Simulation summary

[DFT-r2SCAN] Al3Zr in I4/mmm, free-standing 0.62 nm diameter [100] nanowire, D023 structure, 7 atoms per repeat, as Al5Zr2 (remark: magnetic here, unlike the bulk, perhaps spuriously): average bond length change upon relaxation from the ideal cut = -2.6 %, maximum internuclear distance across the wire = 4.3 Å
[DFT-r2SCAN] Ru2Si in Pnma, isolated [010] wire in vacuum, 0.93 nm in diameter,, 21 atoms/cell, cell formula Ru14Si7 (remark: magnetic here, unlike the bulk, perhaps spuriously): average bond length change upon relaxation from the ideal cut = -1.5 %, maximum internuclear distance across the wire = 8.2 Å